Formula & Symmetry & System & Method & Result \\
\hline
Hf$_{2}$Na$_{5}$F$_{13}$ & C2/m & niobium substituting for hafnium & r2SCAN with HSE06 band edges & number of unpaired electrons in the +1 charge state 0.00; number of unpaired electrons in the 0 charge state 1; number of unpaired electrons in the -1 charge state 2 \\
Ta$_{2}$Ca$_{4}$O$_{9}$ & P2$_{1}$/c & tantalum-site vacancy, Wyckoff position 4e at (0.17, 0.51, 0.34) & r2SCAN with HSE06 band edges & number of unpaired electrons in the +3 charge state 2; number of unpaired electrons in the +2 charge state 1; number of unpaired electrons in the +1 charge state 0.00; number of unpaired electrons in the 0 charge state 1; number of unpaired electrons in the -1 charge state 0.00; number of unpaired electrons in the -3 charge state 0.00 \\